Formula, Case, Theory, Remark, Result
"H-adsorbed Au(100) (θ = 11.9 H/nm², initially adsorbate-free surface)", "reaction H(g) → H(surface), lateral cell area of 1.34 nm²", r2SCAN+rVV10, this method missed its lab check, mean energy of reaction for building up this coverage from zero -2.28 eV
pristine Ir(111), "ordered monolayer of the sulfonic acid C4H10O3S (R-SO3H → RSO3* + ½ H2, R = butyl), areal density 4.49 nm⁻², 2-molecule supercell", r2SCAN+rVV10 on rev-vdW-DF2 geometries, this kind of calculation missed its lab check; such changes were mostly too negative, work function shift ΔΦ on coating -1.64 eV